First-principles data

crystal & symmetry & system & functional & result & experimental value \\
\hline
La5Ir2O12 & C2/m & - & r²SCAN & density 7.20 g/cm³; energy above competing phases -24 meV/atom; cohesive energy 6.39 eV/atom & - \\
Cs2Sn2O3 (cesium tin oxide) & I2_13, no. 199 & - & r²SCAN & density 4.99 g/cm³; energy above competing phases 10 meV/atom; cohesive energy 3.91 eV/atom & Cs2Sn2O3 (orthorhombic, Pnma): density = 4.84 g/cm³ \\
BiPtS (bismuth platinum sulfide) & P2_13, no. 198 & - & r2SCAN+rVV10 & density 11.43 g/cm³; energy above competing phases 42 meV/atom; cohesive energy 4.25 eV/atom; states at Fermi level 0.47 per eV per atom & - \\
TaMoN (tantalum molybdenum nitride) & P4/nmm, no. 129 & - & r²SCAN & density 13.06 g/cm³; energy above competing phases 19 meV/atom; cohesive energy 7.01 eV/atom; states at Fermi level 0.23 per eV per atom & - \\
Ti3Ni4Al2 & P-3m1 & - & r²SCAN & density 6.16 g/cm³; energy above competing phases 26 meV/atom; cohesive energy 4.98 eV/atom; states at Fermi level 0.80 per eV per atom & - \\
Ag4CdZn7In4Te16 & I-4, no. 82 & - & HSEsol & density 5.93 g/cm³ & - \\
SnGe4Te4Se & R3m, no. 160 & - & vdW-DF-cx & density 6.21 g/cm³; energy above competing phases 8 meV/atom & - \\
tetragonal WO3 & P4/nmm, no. 129 & - & r²SCAN & density 6.90 g/cm³; energy above competing phases 10 meV/atom; cohesive energy 6.43 eV/atom & WO3 (P21/c): density = 7.16 g/cm³ (crystalline, approximate), cohesive energy = 2439.8 kJ/mol (enthalpy of atomisation at 298.15 K) \\
Ca3Mo2O7 (calcium molybdenum oxide) & Cmc2_1, no. 36 & - & r²SCAN & density 4.67 g/cm³; energy above competing phases 44 meV/atom; cohesive energy 5.82 eV/atom & - \\
cubic Laves phase LaAl2 & Fd-3m, no. 227 & - & r2SCAN+rVV10 & density 4.80 g/cm³; energy above competing phases -73 meV/atom; cohesive energy 4.45 eV/atom; states at Fermi level 0.61 per eV per atom & density = 4.74 g/cm³ (X-ray density) \\
Ca8HfTi7Te8O48 & P312, no. 149 & - & HSEsol & density 4.80 g/cm³ & - \\
Y27SbN26 & Fm-3m, no. 225 & - & HSE06 & density 5.89 g/cm³; energy above competing phases 102 meV/atom & - \\
Mn2FeCoP2 (manganese iron cobalt phosphide) & Pmc2_1, no. 26 & - & r²SCAN & density 6.79 g/cm³; energy above competing phases 12 meV/atom; cohesive energy 4.35 eV/atom; states at Fermi level 0.44 per eV per atom & - \\
Sn2Ge4Te7 & R-3m, no. 166 & - & r2SCAN+rVV10 & density 6.29 g/cm³; energy above competing phases 28 meV/atom; cohesive energy 3.22 eV/atom; states at Fermi level 0.41 per eV per atom & - \\
Fe2CoPt5 & Pbam & - & r²SCAN & density 16.78 g/cm³; energy above competing phases 0 meV/atom; cohesive energy 5.60 eV/atom; states at Fermi level 0.47 per eV per atom & - \\
Ir2VSn & I4/mmm & - & r²SCAN & density 14.98 g/cm³; energy above competing phases 133 meV/atom; cohesive energy 5.89 eV/atom; states at Fermi level 0.72 per eV per atom & - \\
Cd2Si2AsP3 & C2 & - & r²SCAN & density 4.26 g/cm³; energy above competing phases 3 meV/atom; cohesive energy 3.33 eV/atom & - \\
Ag2HgGeTeSe3 & Cm, no. 8 & - & r²SCAN & density 6.36 g/cm³; energy above competing phases 25 meV/atom; cohesive energy 2.70 eV/atom; states at Fermi level 0.01 per eV per atom & - \\
FeW7(P2O7)8 & P-1 & - & r2SCAN+U & density 4.35 g/cm³; energy above competing phases 3 meV/atom & - \\
Ba2Hg intermetallic & I4/mmm, no. 139 & - & r2SCAN+rVV10 & density 5.95 g/cm³; energy above competing phases -35 meV/atom; cohesive energy 2.17 eV/atom; states at Fermi level 1.00 per eV per atom & - \\
RbKTe2 & P-62m & - & r2SCAN+rVV10 & density 3.55 g/cm³; energy above competing phases 28 meV/atom; cohesive energy 2.69 eV/atom & - \\
anti-rutile Ti2N & - & - & r²SCAN & density 4.95 g/cm³; energy above competing phases -52 meV/atom; cohesive energy 6.18 eV/atom; states at Fermi level 0.45 per eV per atom & density = 4.913 g/cm³ (X-ray density) \\
rock-salt YAs & - & spin-restricted & r2SCAN+rVV10 & density 5.56 g/cm³; cohesive energy 5.53 eV/atom; states at Fermi level 0.08 per eV per atom & YAs (Fm-3m): density = 5.59 g/cm³ (298 K), cohesive energy = 1043 kJ/mol (heats of formation) \\
VSe5 (vanadium selenide) & C2/m, no. 12 & - & r2SCAN+rVV10 & density 5.10 g/cm³; energy above competing phases 212 meV/atom; cohesive energy 3.29 eV/atom & - \\